{"formula": "bare (111) face of copper", "case": "reaction HfCl4 → HfCl3* + Cl* at a full inhibitor layer of phenylphosphonic acid (bound by PhPO3H2 → PC6H6O3* + ½ H2; 4.7 per nm²), less one molecule per cell,, 1.48 nm² supercell", "xc": "r2SCAN+rVV10", "remark": "not checked against measurements; the inhibitors move aside, over an unknown barrier", "ΔE, separated reactants → adsorbed products [eV]": -2.09}
{"formula": "SiO2(101) (α-cristobalite, 4.9 single SiOH/nm²)", "case": "reaction O-H* + Hf(MeCp)2Me(OMe) → O-Hf(MeCp)2(OMe)* + CH4 (Hf(MeCp)2Me(OMe) = methoxo(methyl)bis(methylcyclopentadienyl)hafnium), 1.63 nm² supercell", "xc": "HSE06-D3(BJ)//r2SCAN+rVV10", "remark": "not checked against measurements", "overall energy change of reaction from isolated reactants to isolated products [eV]": -2.48}
{"formula": "amorphous HfO2 with 6.7 OH per nm²", "case": "reaction HfCl4 → HfCl3* + Cl* at a full inhibitor layer of dichlorodimethylsilane (bound by SiMe2Cl2 + H* → SiC2H6Cl* + HCl; 3.3 per nm²), less one molecule per cell,, 1.19 nm² cell", "xc": "ωB97M-V//r2SCAN+rVV10", "remark": "not checked against measurements; one patch of a glass that a learned potential made", "ΔE, separated reactants → adsorbed products [eV]": -1.33}
{"formula": "bare TiN(100) slab", "case": "reaction [C4H9S]* + Si2Cl6 → Cl* + [C4H9S]Si(SiCl3)Cl2 at a full inhibitor layer of butanethiol (bound by BuSH → C4H9S* + ½ H2; 5.6 per nm²), less one molecule per cell,, 1.78 nm² supercell", "xc": "optB88-vdW//r2SCAN+rVV10", "remark": "not checked against measurements; other bonds change too; the reference layer relaxed to a lower form", "ΔE, separated reactants → adsorbed products [eV]": -0.10, "overall energy change of reaction from isolated reactants to isolated products [eV]": 0.87}